First-principles data

Task: estimate the r2SCAN result for MgAl2Se4 (magnesium aluminum selenide) in #164.
Answer: first-step mass loss due to Se release 60.1 %

Task: estimate the r2SCAN result for MgScAlSe4 in Imma.
Answer: first-step mass loss due to Se release 28.7 %